First-principles data

As_Si at the Ag(111)/Si(111) interface, incorporated dose: 1.95x10^14 at/cm2 by r2SCAN (remark: the reference site may not be converged; an idealized interface; this method failed its lab check) → segregation energy (from the interior of Si) -0.96 eV